Computed values

Mg_Mo at the (112)[11̄0] symmetric tilt grain boundary in C11b MoSi₂, one solute atom per 0.82 nm² | r²SCAN (remark: not checked against measurements) | Rice-Wang change in the work of separation per solute atom (negative if embrittling) (solute at its most stable site on either fracture surface) -1.76 eV | change in the work of separation per area (solute at its most stable site on either fracture surface) -0.34 J/m² | free-surface segregation energy from a substitutional site in bulk MoSi2 (negative if bound) (solute at its most stable site on either fracture surface) -3.18 eV
Ti₃AlC(001)/a-HfO₂/Ti₃AlC(001) stack, Al atom (bonded to 8 Ti at 2.65 to 2.92 Å and 1 Hf at 3.13 Å; in the electrode's outer plane) in a stack | r2SCAN ΔSCF (remark: atoms' shifts narrowly missed their lab check; one small model of the interface; the stack's own moments are left out) | core-level Al 2p binding energy (from the Fermi level, calibrated to one measured line) 71.78 eV
free-standing Hf₀.₅Zr₀.₅O₂ slab (parent phase: polar orthorhombic Pca21, orientation: (010), cation layers: 6), polar axis c, Hf and Zr in alternate planes, with 1 × (O replaced by 2 F) on each face per 27 Å² cell | HSE06 on r2SCAN+rVV10 geometries (remark: this method missed its lab check; the k-mesh can miss a band edge) | ionisation energy (from the bulk band edge, mean of both faces) 9.75 eV
single Mn atom on free-standing monolayer 1H-WSe₂ with one Se of the top layer substituted by O, at the transition state for passing through | r2SCAN+rVV10 | shortest Mn-Se distance 2.48 Å | deformation energy of the sheet 3.63 eV
the reactant complex of the gas-phase oxidative addition NiCl2 + HCl → NiHCl3, triplet | PW6B95-D3(BJ)//ωB97X-D3(BJ) (remark: not checked against measurements) | enthalpy at 298 K relative to the separated reactants -34.3 kJ/mol
isolated Rb⁰–Ir⁰ atom pair, lowest electronic state found, relative to the separate atoms | scalar-relativistic CCSD(T) (remark: not checked against measurements) | interaction energy (0.5 Å apart) 3330.2 eV | interaction energy (0.6 Å apart) 1760.8 eV | interaction energy (0.7 Å apart) 1011.2 eV | interaction energy (0.8 Å apart) 609.8 eV | interaction energy (0.9 Å apart) 373.2 eV | interaction energy (1 Å apart) 230.0 eV
reaction Sc(C2H5)Cp2* → Sc(C2H4)Cp2* + H* on Al/Sc-terminated Al3Sc(111) | RPBE//rev-vdW-DF2 | activation barrier from the adsorbed reactant 0.58 eV
the gas-phase dissociation FeH2(CO)⁺ (rearranged) → FeH(CO)⁺ + H | ωB97M-V//ωB97X-D3(BJ) (remark: not checked against measurements) | dissociation energy at 0 K 3.15 eV
gas-phase reaction CH3CH2OH + Si(OCH3)(OSiH3)3 → CH3OH + Si(OSiH3)3(OCH2CH3), second reactant: a molecular model of a methoxy group; surface modeled: silica | PW6B95-D3(BJ)//ωB97X-D3(BJ) (remark: not checked against measurements) | reaction enthalpy at 298 K -2.7 kJ/mol
vapor-phase conversion of Nb(CH₃)₃Cl₂ and Al(CH₃)₃ into Nb(CH₃)₄Cl and Al(CH₃)₂Cl by exchange of ligands | ωB97X-D3(BJ) | Nb-C distance (new bond in the first product) 2.16 Å | Nb-C Mayer bond order (new bond in the first product) 1.09 | Hirshfeld charge on the Nb in the first product 0.79 e | Al-Cl distance (new bond in the second product) 2.11 Å | Al-Cl Mayer bond order (new bond in the second product) 1.14 | Hirshfeld charge on the Al in the second product 0.58 e
decomposition of chemisorbed or physisorbed SiClF to surface-bound SiCl and F on Si/Ti-terminated Ti₅Si₃(0001) | harmonic transition-state theory on RPBE//rev-vdW-DF2 (remark: the program warned about an electronic state; the barrier may be too low, as DFT didn't follow the whole path) | log10 of the forward rate constant in s⁻¹ (200 °C) 9.6 | log10 of the forward rate constant in s⁻¹ (300 °C) 10.2 | log10 of the forward rate constant in s⁻¹ (400 °C) 10.6
amorphous oxide with a metal composition of In:Ga:Zn = 10:1:1, In atom (bonded to 5 O at 2.08 to 2.32 Å), defect-free, quenched sample 2 | LAK on r2SCAN geometries (remark: such values missed their lab check, which had only other elements; a learned potential made the glass) | quadrupole coupling C_Q of ¹¹⁵In 347 MHz
N on S's site in free-standing monolayer GaS | dielectric-dependent range-separated hybrid r2SCAN | most stable charge with Fermi level in mid gap -1 e | highest stable charge 1 e | lowest stable charge -1 e
elementary step CH₂C* → CH₂* + C* on Al₃Ta(110) with Al termination | harmonic transition-state theory on optB88-vdW//rev-vdW-DF2 (remark: the same calculation in rev-vdW-DF2 missed its lab check on barriers) | log10 of the forward rate constant in s⁻¹ (200 °C) -5.4 | log10 of the forward rate constant in s⁻¹ (300 °C) -2.1 | log10 of the forward rate constant in s⁻¹ (400 °C) 0.1 | log10 of the backward rate constant in s⁻¹ (300 °C, per site at unit coverages) 4.5
Si₃N₄ (amorphous, surface NH₂: 4.3 nm⁻², surface NH: 4.3 nm⁻²), etch step (*N)3Si(OH) + H2O(g) → (*N)2Si(OH)2 + *NH (H2O breaking the Si-N back bond, with a neighbouring group of the surface as the proton's relay), at the Si that starts bonded to O at 1.65, N at 1.74, N at 1.75 and N at 1.77 Å, whose 1.75 Å bond breaks, 1.16 nm² cell | r2SCAN+rVV10 (remark: this method missed its lab check on barriers; its edge-sharing tetrahedra may be unusually reactive; one patch of a glass that a learned potential made; one site of one small amorphous model; the surface is metastable, as it has a lower form) | activation barrier (from the adsorbed state) 2.18 eV | transition-state energy (relative to the separated reactants) 1.57 eV | reverse barrier 2.29 eV
amorphous HfO₂ with 6.7 OH/nm² after adsorption of 3.3 HF/nm², reaction HF(g) → HF(surface, split or whole), 1.20 nm² cell | r2SCAN+rVV10 (remark: not checked against measurements; a rebuilt layer, which a real surface needn't reach; one patch of a glass that a learned potential made) | mean reaction energy (from zero up to this coverage) -1.55 eV | mean reaction energy (from 1.7 per nm² up to this coverage) -1.43 eV